DFT results

At the r²SCAN+rVV10 level, vacancy-compensated Si-doped Zn0.67Mg0.33O in the layered hexagonal phase, kept flat, with 4.17% Si and 4.17% vacancies per cation site (stress-free, one quasi-random Zn28Mg16Si2O48 cell) (remark: not checked against measurements) shows an E − E_wz of 25.9 meV per formula unit.
According to r²SCAN+rVV10//rev-vdW-DF2, the reaction Pt(MeCp)(CH3)3* + H* → Pt(CH3)3* + MeCpH* on Pt(111) (MeCpH: 1-methylcyclopentadiene) (remark: this method puts whole depositions too far uphill) has an energy of reaction with all species adsorbed separately of -2.27 eV.
At the r²SCAN+rVV10 level, a free-standing HfO2 slab (parent phase: polar orthorhombic Pca21, orientation: (111), cation layers: 6) (polar axis c, with 1 × (OH⁻ added on the positive face and H⁺ added on the negative face) per 45 Å² cell) (remark: not checked against measurements) shows a mean bond length ⟨d⟩ between OH and its 2 cation neighbours on the face with positive bound charge of 2.25 angstrom and an average Bader charge q_B of OH bridging 2 cations on the positively polarised face of -0.69 e.
At the PBEsol (partly with r²SCAN force constants) + T-matrix and Boltzmann transport level, a Co interstitial (Co_i) in silicon (Si) (charge +1, 2 unpaired electrons, no free-carrier scattering, 1e20 defects/cm³) (remark: the same calculation in r2SCAN missed its lab check on dopants that give free carriers; leaves out scattering by the defect's spin or reorientation; sensitive to a small gap between the defect's levels) shows a mean phonon scattering rate at 1 THz due solely to defect-induced IFC changes of 0.017 ns⁻¹, a mean phonon scattering rate at 1.5 THz due solely to defect-induced IFC changes of 0.086 ns⁻¹, a mean phonon scattering rate at 2 THz due solely to defect-induced IFC changes of 0.32 ns⁻¹, a mean phonon scattering rate at 3 THz due solely to defect-induced IFC changes of 13 ns⁻¹, a mean phonon scattering rate at 4 THz due solely to defect-induced IFC changes of 53 ns⁻¹ and a mean phonon scattering rate at 6 THz due solely to defect-induced IFC changes of 56 ns⁻¹.
According to PBEsol ΔSCF on r²SCAN+rVV10 geometries, a C atom (bonded to 3 H and C; one of 3 alike) of intact adsorbed tBuNH2 on bare Rh(111) (coverage 1.01 per nm²) (remark: not checked against measurements) has a core-level C 1s binding-energy shift (relative to C bonded to 3 H and C in gaseous tBuNH2, after adding the adsorbate-free surface's work function) of -0.67 eV.
At the DFT (LDA) level, Ga/Y co-doped rocksalt AlN with 8.33% Ga and 8.33% Y on the cation sites (stress-free, one quasi-random Al40Ga4Y4N48 cell) (remark: the same calculation in r2SCAN+rVV10 missed its lab check) shows an E − E_wz of 277.3 meV per formula unit.
At the r²SCAN on r²SCAN+rVV10 geometries level, a C atom (in C2H5; bonded to 3 H and C) of reacted AlEt3 (split into C4H11AlO (with OH from the slab, with no bond to the surface) and C2H5 (on Si)) on (100) surface of Si0.5Ge0.5 with each dimer capped by OH at silicon and H at germanium, the groups alternating sides along the row (coverage 0.82 per nm²) (remark: one random arrangement of the alloy; other products may be lower) shows a ground-state partial charge on C from Bader analysis of 0.03 e, a net Bader charge of the core-ionized carbon atom, core-hole charge included of -1.09 e and a ΔN_Bader of the adsorbate (core-hole state minus ground state, overestimates charge transfer) of 0.19.
At the PBEsol on HSE06 geometries level, Li on Al's site next to Mg on Al's site in wurtzite AlN (P63mc) (charge -1, spin 1, about Cs symmetry) shows a total aluminum spin population of 0.04 electrons, a total lithium spin population of 0.06 electrons, a total magnesium spin population of 0.01 electrons and a total nitrogen spin population of 1.90 electrons.
At the HSE06//r²SCAN+rVV10 level, the reaction N(surface) + 3 HF(g) → 3 F(surface) + NH3(g) on rearranged form of amorphous Si3N4 with F and NH, after replacing 3.4 N per nm² by 3 F each (1.16 nm² cell) (remark: not checked against measurements; a rebuilt layer, which a real surface needn't reach; its edge-sharing tetrahedra may be unusually reactive; one patch of a glass that a learned potential made) shows an incremental reaction energy, averaged from 2.6 per nm² up to this coverage of -2.78 eV.
According to r²SCAN molecular dynamics, the recoil ejection of Ga from the surface of GaAs(100)-(2×2), ending in As-S pairs (kick along the outward normal to the Ga atom, which has 3 Ga-As and 1 Ga-S bonds to the surface and lies 1.50 Å below the highest atom, 1.28 nm² cell at 0 K, one trajectory after a recoil of 9.38 eV) has a local moment μ_Ga (within atomic spheres, t = 10.19 fs) of 0.00 μ_B, a local moment μ_Ga (within atomic spheres, t = 21.97 fs) of 0.00 μ_B, a local moment μ_Ga (within atomic spheres, t = 35.38 fs) of 0.14 μ_B, a local moment μ_Ga (within atomic spheres, t = 47.48 fs) of 0.18 μ_B, a local moment μ_Ga (within atomic spheres, t = 62.59 fs) of 0.05 μ_B and a local moment μ_Ga (within atomic spheres, t = 78.1 fs) of 0.02 μ_B.
According to DFT-HSE06, a regular Si-Si bond with added 2 H near the interface of SiO2 on relaxed Si0.25Ge0.75(001) (0.7 Å into the Si0.25Ge0.75 from interface 2) (remark: one site in one model; the passivant doesn't stay bonded at the defect; the defect moves or rebonds away from this site; this method missed its lab check) has an isotropic HFCC (29Si) of the atom with the largest spin population, charge state +1 of -327.1 MHz.
At the LC-ωPBE-D3(BJ)/SMD//B3LYP-D4 level, the aqueous cleavage of the Nb-O bond of NbO(OH)2-ONbO(OH)2 (a cluster model of Nb2O5) by HF2⁻ (3 further explicit waters, etchant at 1 mol/L, a path on which the metal first binds the new group) (remark: this method missed its lab check; in ωB97M-V/SMD it lies below a neighboring minimum, so is no barrier from that side; includes the metal's uptake of water; the metal may hold too few waters; forms with a further bridge, which can be much lower, were left out) shows a free energy of TS1 (Nb–F formation with H transfer) relative to the isolated reactants at 25 °C of -19.2 kJ/mol.
According to HISS, a substitutional Ir impurity at the Ga site (Ir_Ga) in gallium phosphide (GaP) (net spin 3 μB at charge -1 and 2 μB at charge -2) (remark: the spin is unsure; from an extrapolated curve; such barriers missed their lab check, and real ones can be far lower) has an electron capture barrier E_b (classical, CCD, initial charge state q = -1) of 0.05 eV.
At the HSE06 ΔSCF on r²SCAN geometries level, Ca on Ga's site next to interstitial Ga in wurtzite GaN (P63mc) (charge +2, atom: Ga with 4 N at 1.85 to 2.10 Å, 1 Ca at 2.51 Å and 3 Ga at 2.57 to 2.67 Å, part of the defect) (remark: such values missed their lab check, which had only other elements) shows a Ga 2p core-level shift relative to the perfect crystal of 1.77 eV.
According to RPBE-D3(0) on r²SCAN+rVV10 geometries, one HF molecule on free-standing graphene with a four-atom hole (one C and its three neighbours) (in its physisorption well) has a total magnetic moment μ_tot (spin contribution) of 0.01 μ_B.
At the PBE0-D3(BJ) on r²SCAN+rVV10 geometries level, one N2 molecule in WO3 (amorphous) (at one cell's bottleneck, centred 3.34 Å from the nearest atom of the undisturbed glass, closest contact N to O 3.12 Å) (remark: not checked against measurements; a learned potential made the glass; its cells are open ones, with large voids; the gas only turns or shifts at the saddle; the barrier is only a lower bound for its path; a lower path may be missing) shows an activation energy for permeation, from the gas phase to the top of the easiest path through the glass of -0.18 eV and a migration barrier from the lowest-energy site to the highest saddle point on the most favorable path through the glass of 0.19 eV.
At the ωB97M-V//ωB97X-D3(BJ) level, the reactant complex of the gas-phase protolysis Rh(Me-amd)(CO)2 + HBr → RhBr(CO)2 + HMe-amd (singlet; HMe-amd: N,N'-dimethylacetamidine, Me-amd: N,N'-dimethylacetamidinate) (remark: not checked against measurements) shows an enthalpy minus the summed enthalpies of the isolated reactants, all at 298 K of -29.9 kJ/mol.
At the LAK ΔSCF on r²SCAN geometries level, a hydroxyl's O at interstitial H (charge -1; with two electrons trapped on metals) in a-Ga2O3 (remark: a learned potential made the glass; some sites may ionize in a larger cell; most sites include a lasting rearrangement of the glass) shows a 1σ width of the O 1s core-level shift (CLS) distribution for 34 sites of 0.54 eV.
At the LDA on r²SCAN+rVV10 geometries level, a free-standing slab model of the anatase (I41/amd) TiO2 (100) surface containing 8 cation layers (2×1 cell, with 4 NH3 taken up on each face per 72 Å² cell) (remark: not checked against measurements; these methods wrongly put other TiO2 phases below rutile) shows an excess energy over bulk rutile (space group P42/mnm) and isolated NH3 at 0 K of -40.5 meV per cation and a ΔE_bulk of the parent crystal vs. rutile (P42/mnm) of -35.8 meV per cation.
At the DFT-HSE06 level, the Ge-Ge pair (Ge_Zr–Ge_Zr) in monoclinic zirconia (P2_1/c, No. 14) (charge +1, spin 1/2, about Ci symmetry, nucleus: Ge with 5 O at 1.82 to 1.96 Å, part of the defect, 1.85 Å from the atom with the most spin, mean of 2 alike) (remark: the sign means little, as η is near 1) shows a nuclear quadrupole coupling constant C_Q of ⁷³Ge of 23.8 MHz and an EFG asymmetry parameter η of 0.98.
According to HSE06 on r²SCAN geometries, an O atom (bonded to 2 In, 1 Ga and 1 Zn; to 1 In, 1 Ga and 1 Zn without the defect; 2.75 Å from the defect) at interstitial H (charge -1; as H on metal; nearest metals In at 1.8 Å, In at 2.0 Å, Zn at 2.4 Å, Zn at 2.7 Å and In at 3.2 Å) in amorphous In-Ga-Zn oxide (In:Ga:Zn = 2:1:2) (remark: such values missed their lab check; a learned potential made the glass; usually not the lowest form at this charge) has a C_Q (e²qQ/h) of ¹⁷O of 1.91 MHz.
According to r²SCAN+rVV10//rev-vdW-DF2, the reaction Ni(tmeda)Cl* → Ni(tmeda)* + Cl* on Ni/Si-terminated NiSi(010) (axes b < a < c) (tmeda: tetramethylethylenediamine) (remark: this method puts whole depositions too far uphill) has an energy of reaction with all species adsorbed separately of -0.84 eV.
According to PW6B95-D3(BJ)//ωB97X-D3(BJ), the gas-phase reaction Rh(CH2CHCH2)(CO)2 + CH3CH2OH → Rh(CH3CH2O)(CO)2 + CH3CHCH2 (remark: the same calculation in ωB97M-V missed its lab check on activation energies; the saddle lies below the separated products) has a 298 K activation enthalpy for the singlet channel measured from the separated-reactant asymptote of 59.1 kJ/mol.
According to DFT (LDA), the AbC BcA-stacked HfSSe/ZrS2 heterobilayer with HfSSe on top, ordered S-Hf-Se from the bottom (sites lettered from the bottom, anions in capitals, strained to a common lattice) (remark: not checked against measurements) has an interlayer sliding energy measured from the AbC AbC registry of 37.71 meV per unit cell, an interlayer separation measured between the facing planes of atoms of 2.972 angstrom, an electrostatic potential offset between vacuum plateaus (top minus bottom) of -22.5 mV, an interlayer shear mode frequency in the rigid-layer approximation of 8.0 cm-1 and an ω_LBM (rigid layers) of 33.7 cm-1.
According to TASK on r²SCAN+rVV10 geometries, a wurtzite Al0.67Sc0.33N(0001) capacitor with short-circuited Pt(111) electrodes (8 cation planes thick, ordered alloy with zigzag chains of the rarer cation, fcc Pt strained to fit the film, single domain, with 1/3 F added for each outermost cation at its top interface) (remark: not checked against measurements; an interface reacted; such voltages were far off in lab checks, mostly with the wrong sign) has a (φ_n^top − φ_n^bottom)/e at zero displacement field of -0.54 V.
At the HSE06-D3(BJ)//r²SCAN+rVV10 level, the reaction Zr(NEtMe)4 → Zr(NEtMe)3* + NEtMe* (dissociative adsorption) on bare α-Al2O3(0001) (1.37 nm² cell) (remark: not checked against measurements) shows a reactant adsorption energy (negative if bound) of -6.81 eV, a reaction energy relative to the separated reactants of -6.15 eV and a ΔE_r (separated reactants → product) at the best site found of -6.79 eV.
At the HSE06 on r²SCAN geometries level, an O atom (bonded to 4 Zn at 1.99 to 2.17 Å) in amorphous In-Zn mixed oxide with a molar In-to-Zn ratio of 1:3 (defect-free, quenched sample 5) (remark: such values missed their lab check; a learned potential made the glass) shows a C_Q (e²qQ/h) of ¹⁷O of -2.85 MHz.
According to RPBE, C on S's site next to C on S's site in 2H-MoS2 (P63/mmc) (2H polytype, at the measured lattice, charge -1, D3h symmetry, local vibrational mode: the highest of 5, shared by the defect's C and C) has a mode frequency (harmonic) of 687 cm-1.
At the RPBE//r²SCAN+rVV10 level, the etch step (*O)3Si(OH) + HF(g) + NH3(g) → (*O)2SiF(OH) + *OH + NH3(g) (HF breaking the Si-O back bond, with NH3 as the proton's relay) on hydroxylated α-cristobalite SiO2(101) with 4.9 single silanols per nm² (1.63 nm² cell) (remark: r2SCAN+rVV10 missed its lab check on barriers; a barrierless path may exist; a better way to the gas may need less; a higher saddle may lie on the way; other bonds change too; the saddle covers only a later part of the step) shows a largest cumulative energy rise from any state to a later one on the reaction and desorption pathway of 1.67 eV.
At the LAK on r²SCAN geometries level, an O atom (bonded to 1 In, 2 Ga and 1 Zn; 2.91 Å from the defect) at interstitial H (charge +1; as a hydroxyl; nearest metals Ga at 2.3 Å, Ga at 2.4 Å, In at 2.8 Å, Ga at 2.9 Å and In at 3.0 Å) in In-Ga-Zn oxide (amorphous, 1:2:1 metal atomic ratio) (remark: such values missed their lab check; a learned potential made the glass; includes a lasting rearrangement of the glass) shows a C_Q (e²qQ/h) of ¹⁷O of 2.15 MHz.
At the rev-vdW-DF2 level, a parallel bilayer of MgBr2 sliding from AbC AbC to AbC BcA stacking (sites lettered from the bottom, anions in capitals) (remark: not checked against measurements) shows a lattice constant (fixed at the monolayer value) of 3.833 angstrom.
At the DFT-r2SCAN level, a freestanding [110]-oriented nanowire, 1.19 nm in diameter, of ScAl2 (Fd-3m, No. 227) (33 atoms per repeat, as Al22Sc11, 300 K, current along the wire) (remark: not checked against measurements; magnetic here, unlike the bulk, perhaps spuriously) shows a ballistic conductance of 3.26 G₀, an area-specific ballistic conductance G_bal/A of 0.227 ×10¹⁵ S/m², a Sharvin conductance per unit area relative to the bulk value of 0.417, a fraction of bulk conductivity at the same constant scattering time of 0.203 and a percentage of ballistic conductance carried by majority-spin electrons of 53 %.